First-principles data

Task: estimate the PBE result for a two-dimensional crystal of ordered Zr$_{0.5}$Ti$_{0.5}$SnS$_4$.
Answer: alloy formation energy referenced to the corresponding TiSnS$_4$ and ZrSnS$_4$ sheets 3.317 meV/atom